Computed values

Compound	Space group	Method	Remark	Piezoelectric constant e15 [C m⁻²]	Piezoelectric constant e24 [C m⁻²]	Piezoelectric constant e31 [C m⁻²]	Piezoelectric constant e32 [C m⁻²]	Piezoelectric constant e33 [C m⁻²]
BaCuTe2O7	Ama2	r²SCAN and HSE06	signs depend on the cell's orientation	0.01	-0.11	-0.22	-0.22	-0.73
La3SiO2N3	Fmm2	r2SCAN	signs depend on the cell's orientation	0.05	-1.69	-0.82	-0.97	-1.98